First-principles data

We ran MACE-MPA-0 (machine-learned potential) on Mo3Ru (Fm-3m) (remark: doubtful: the cell and its end members may not have kept one structure) and found that its alloy formation energy referenced to the Im-3m phases of molybdenum and ruthenium is 19.40 meV atom⁻¹.